Calculated properties

Formula  Symmetry  Case  Method  Remark  Result
aluminum arsenide (AlAs)  No. 216  oxygen on the arsenic sublattice at the As-core 90° Shockley partial dislocation, Burgers vector 1/6⟨112⟩, line along ⟨110⟩, glide plane (111), core structure: glide set, with the double-period reconstruction, one defect per 16.1 Å of line  dielectric-dependent r2SCAN hybrid on r2SCAN geometries  the same calculation in r2SCAN missed its lab check in Si; includes the potential of a charged line, which depends on the cell  defect–dislocation interaction energy at E_F = E_g/2 above the VBM, attraction counted as positive, charge -1 at the core and +1 in bulk 2.64 eV
gallium arsenide (GaAs)  No. 216  Ni on Ga's site at the As core of the perfect 60° dislocation, Burgers vector 1/2⟨110⟩, line along ⟨110⟩, glide plane (111), core structure: glide set, with a 5/7 ring and a single period, one defect per 16.0 Å of line  HSE06 on r2SCAN geometries  the same calculation in r2SCAN missed its lab check in Si; includes the potential of a charged line, which depends on the cell  segregation energy to the dislocation with E_F at VBM + 0.17 eV, sign chosen so that positive means attraction 1.46 eV; segregation energy to the dislocation with E_F at VBM + 1.08 eV, sign chosen so that positive means attraction 0.42 eV
SiC  P63mc  interstitial Ni at the Si core of the Frank partial of vacancy type, 4H polytype, Burgers vector 1/4[0001], line along ⟨11-20⟩, fault plane (0001), lowest core structure found, one defect per 12.3 Å of line  HSE06 on r2SCAN geometries  the same calculation in r2SCAN missed its lab check in Si; the clean core has a lower form, which was corrected for; the core shifts or is rebuilt, so it depends on the defects' spacing  defect–dislocation interaction energy at E_F = E_g/2 above the VBM, attraction counted as positive, charge +1 at the core and 0 in bulk 2.41 eV; binding energy to the dislocation in charge state +1 (positive = attractive) 3.27 eV; binding energy to the dislocation in charge state 0 (positive = attractive) 2.35 eV
gallium antimonide (GaSb)  No. 216  hydrogen interstitial at the Sb-core 30-degree Shockley partial, Burgers vector 1/6⟨112⟩, line along ⟨110⟩, glide plane (111), core structure: glide set, with its core atoms paired along the line, one defect per 17.3 Å of line  dielectric-dependent r2SCAN hybrid on r2SCAN geometries  the same calculation in r2SCAN missed its lab check in Si; includes the potential of a charged line, which depends on the cell; an electronic state is unsure  defect–dislocation interaction energy at E_F = E_g/2 above the VBM, attraction counted as positive, charge -1 at the core and +1 in bulk 0.99 eV